Computed values

At the B3LYP-D4/C-PCM with no outer waters level, [SiF3(OH)2]⁻ in aqueous solution (five-coordinate TBP, S = 0) shows a shortest bond length from Si to F of 1.648 Å, a longest bond length from Si to F of 1.728 Å and a bond length from Si to hydroxide of 1.672 Å.